Q: What does HISS give for a Si dangling bond back-bonded to three Si atoms near the HfSiO4/Si(001) interface (0.5 Å into the Si from interface 2, the lower (001) face of Si against HfSiO4, total charge 0, reaction: Si-H + HF → Si-F + H2) (remark: one path at one site in one model; not checked against measurements)?
A: The relative energy of the initial configuration (zero: neutral passivated defect alone + gaseous HF) is -0.19 eV, the relative energy of the transition structure (zero: neutral passivated defect alone + gaseous HF) is 1.45 eV, the EFS relative to isolated neutral passivated site + HF(g) is -0.64 eV and the reaction energy ΔEr with non-interacting reactants and non-interacting products is -0.82 eV.